Computed values

When Fr2TlRhF6 [No. 225] is calculated with r2SCAN, the lattice constant a is 9.309 Å.
We ran PBEsol on Sr3CaZr4N8 [No. 12] and found that its average volume per atom is 13.9 Å³ per atom.